Compound  Space group  System  Theory  Result
SrAgSF  No. 129  -3.6% uniaxial strain along [001]  PET-OMAD-S (machine-learned potential)  E$_{strained}$ − E$_{unstrained}$ 3.548 meV per atom; stress along the uniaxial loading direction (positive for tension) -1.711 GPa
SnGeTe$_{4}$  -  two-dimensional (2D) nanosheet  DFT (PBE)  vacuum work function 4.90 eV